{"compound": "RbHg2UI6", "space_group": "R-3", "method": "r²SCAN+U", "I NQCC (absolute value) [MHz]": 322, "highest zero-field quadrupole resonance frequency of the I nuclei [MHz]": 96.6}
{"compound": "HfTi2NiRh2Al3", "space_group": "Amm2", "method": "r²SCAN", "Ti NQCC (absolute value) [MHz]": 13.6, "highest zero-field quadrupole resonance frequency of the Ti nuclei [MHz]": 2.90, "Vzz at the Ni nucleus [×10²¹ V/m²]": 3.23, "Ni quadrupolar asymmetry parameter ηQ": 0.07, "Ni NQCC (absolute value) [MHz]": 12.6, "highest zero-field quadrupole resonance frequency of the Ni nuclei [MHz]": 6.33}